{"formula": "Si0.5Ge0.5(100)-(2×1), with one H on each dimer atom, then modified (H replaced by F: 1.6 per nm²)", "case": "recoil ejection of SiF from the surface, recoil: 7.469 eV to whole SiF, direction: outward normal, Si-Ge bonds to surface: 3, depth of group's Si below highest atom: 1.53 Å, cell: 1.22 nm², temperature: 0 K, one trajectory", "xc": "r2SCAN molecular dynamics", "rise of the SiF (at 110.8 fs) [Å]": 3.52, "rise of the SiF (at 139.3 fs) [Å]": 4.01, "rise of the SiF (at 173.8 fs) [Å]": 4.52}
{"formula": "clean Si(100)-p(2×2) (buckled dimers) + 3.4 HF/nm²", "case": "recoil ejection of SiF from the surface, single trajectory, recoil energy 8.667 eV, whole SiF group kicked along the outward surface normal, 3 Si–Si bonds to the surface, group's Si atom 1.51 Å below the topmost atom, 1.18 nm² cell, 0 K", "xc": "r2SCAN molecular dynamics", "rise of the SiF (at 8.8 fs) [Å]": 0.51, "rise of the SiF (at 19.3 fs) [Å]": 1.06, "rise of the SiF (at 29.8 fs) [Å]": 1.50, "rise of the SiF (at 44.8 fs) [Å]": 2.03, "rise of the SiF (at 61.3 fs) [Å]": 2.54, "rise of the SiF (at 79.3 fs) [Å]": 3.03}